Computed values

compound & symmetry & system & theory & remark & surface energy per unit area [J/m^2] & experimental value \\
\hline
ZrTa2 (100) surface & I4/mmm, no. 139 & 8.4 Å thick film & WC & doubtful: it includes the strain energy of another functional's geometry & 2.40 & - \\
LaRhGe3 & I4mm & (100) surface, 8.8 Å film & WC & - & 1.15 & - \\
Sc2In2AlN5 & Imm2 & (010) surface, 6.8 Å film & optB88-vdW & doubtful: it includes the strain energy of another functional's geometry & 1.09 & - \\
Ga3SbS4 (100) surface & I4/mmm, no. 139 & 8.2 Å thick film & PBE & - & 0.16 & - \\
gallium phosphide (110) surface & - & 9.6 Å thick film & PBE+D3 & doubtful: it includes the strain energy of another functional's geometry & 0.97 & surface energy = 1.5 J/m² (single crystal, (110) face, indentation bend fracture) \\
Hf2W2N5 & C2/m & (010) surface, 6.4 Å film & PET-OMat-S (machine-learned potential) & - & 1.05 & - \\
TiW (010) surface & Cmmm, no. 65 & 11.4 Å thick film & EAM (force field) & - & 1.93 & - \\
TaNb3AsP3 & Cm & (010) surface, 5.0 Å film & r2SCAN & doubtful: it includes the strain energy of another functional's geometry & 2.69 & - \\
Ta2WRu (110) surface & P4/mmm, no. 123 & 11.2 Å thick film & MACE-MPA-0 (machine-learned potential) & - & 2.68 & - \\
W6C5 (010) surface & C2/m, no. 12 & 9.1 Å thick film & r²SCAN+rVV10 & doubtful: it includes the strain energy of another functional's geometry & 3.23 & - \\
PtCu3 & P2/m & (100) surface, 12.6 Å film & LDA & - & 2.35 & - \\
InAl6 (100) surface & C2/m, no. 12 & 14.2 Å thick film & PBE & doubtful: it includes the strain energy of another functional's geometry & 0.73 & - \\
AlIn2Ga3As6 & P31m & (10-10) surface, 18.4 Å film & PBEsol+D3(BJ) & doubtful: it includes the strain energy of another functional's geometry & 0.79 & - \\
GaAl2Sb2As (100) surface & Imm2, no. 44 & 8.6 Å thick film & r²SCAN+D3(BJ) & doubtful: it includes the strain energy of another functional's geometry & 0.75 & - \\
CsCl-type rubidium bromide (110) surface & - & 8.6 Å thick film & LDA & - & 0.24 & - \\
Mg2ZnSi3N6 (010) surface & Cm, no. 8 & 9.2 Å thick film & r2SCAN & - & 1.16 & - \\
zincblende magnesium telluride (110) surface & - & 20.7 Å thick film & PBE+D3 & doubtful: it includes the strain energy of another functional's geometry & 0.47 & - \\
Hg2ZnS2Se & P3m1 & (11-20) surface, 4.2 Å film & MACE-MPA-0 (machine-learned potential) & - & 0.10 & - \\
IrCoSi2 (001) surface & P21, no. 4 & 13.7 Å thick film & PET-OMat-S (machine-learned potential) & - & 1.40 & - \\
L10 AuAg (110) surface & - & 12.3 Å thick film & PET-OMat-S (machine-learned potential) & - & 0.84 & - \\
indium nitride (11-20) surface & - & 7.0 Å thick film & PET-OMat-S (machine-learned potential) & - & 1.26 & - \\
delta′-niobium nitride (10-10) surface & - & 5.2 Å thick film & rev-vdW-DF2 & doubtful: it includes the strain energy of another functional's geometry & 2.51 & - \\
hcp Al & P63/mmc & (10-10) surface, 9.8 Å film & PBEsol & - & 0.97 & Al (Fm-3m): mean surface energy = 0.98 J/m² (solid-vapor surface) \\
ZrTi (10-10) surface & P-3m1, no. 164 & 5.3 Å thick film & PBE & doubtful: it includes the strain energy of another functional's geometry & 1.70 & - \\
YAl2N3 (10-10) surface & P-3m1, no. 164 & 8.1 Å thick film & r2SCAN & doubtful: it includes the strain energy of another functional's geometry & 2.72 & - \\
chalcopyrite zinc germanium phosphide (110) surface & - & 3.9 Å thick film & PBE & - & 0.57 & - \\
dizirconium silicide (100) surface & I4/mcm, no. 140 & 9.8 Å thick film & MACE-MPA-0 (machine-learned potential) & - & 2.21 & - \\
fluorite CdF2 & Fm-3m & (111) surface, 15.6 Å film & rVV10 & doubtful: it includes the strain energy of another functional's geometry & 0.51 & - \\
Au3Bi (100) surface & Pmmn, no. 59 & 4.6 Å thick film & PBEsol & doubtful: it includes the strain energy of another functional's geometry & 0.93 & - \\
Ga3AsSb2 (010) surface & Imm2, no. 44 & 19.0 Å thick film & r2SCAN & - & 0.56 & - \\
Sc3Ga2N5 (100) surface & C2/m, no. 12 & 7.0 Å thick film & SevenNet-0 (machine-learned potential) & - & 1.30 & - \\
HfZr2MoC4 (010) surface & Cm, no. 8 & 4.9 Å thick film & PBE & - & 3.02 & - \\